Computed values

- orthorhombic BaSrRu4P4 [Cmmm]: PBEsol compression modulus 98 GPa
- monoclinic Ti4GaSn [C2/m]: PET-OMAD-S (machine-learned potential) compression modulus 116 GPa